At the a collision-limit estimate on ωB97M(2)//PBE0-D3(BJ) level, the gas-phase reaction [ZnCl(NMe2)]2 → 2 ZnCl(NMe2) (remark: not checked against measurements) shows a maximum possible log10 k∞ at 200 °C, k∞ in s⁻¹ of 0.0, a maximum possible log10 k∞ at 300 °C, k∞ in s⁻¹ of 3.4 and a maximum possible log10 k∞ at 400 °C, k∞ in s⁻¹ of 5.8.